Simulation summary

Crystal, Symmetry, Method, Direct absorption edge (α = 1 μm⁻¹) [eV], Theoretical excess of the optical onset over the energy gap [eV], Direct absorption edge (α = 10 μm⁻¹) [eV], α_dir(589 nm) [per μm], Photovoltaic efficiency limit of a 0.5 μm film from direct optical transitions [%]
CsKV2Cl8, No. 148, r2SCAN+U+rVV10 shifted to the HSE06 gap, 3.63, 0.03, 3.74, 0.00, 0.8
In(IO3)3, No. 173, r2SCAN shifted to the HSE06 gap, 5.06, 0.03, 5.19, 0.00, 0.0
Li4PbGeO6, No. 5, r2SCAN shifted to the HSE06 gap, 4.14, 0.32, 4.59, 0.00, 0.0
Ba2Sc2O5, P4/mmm, r2SCAN shifted to the HSE06 gap, 4.01, 1.06, 5.45, 0.00, 0.1